DFT results

Within HSE06 ΔSCF on r²SCAN+rVV10 geometries, a surface As atom (bonded to 3 Ga, and to Hf of the adsorbate; 0.2 Å below the adsorbate-free surface's top heavy atom; one of 2 alike) beside intact adsorbed HfCl4 on bare (110) face of GaAs (adsorption density 0.74 nm⁻²) (remark: its lab check passed, but had no case like this) is found to have an As 3d5/2 BE shift from the substrate signal of -0.10 eV.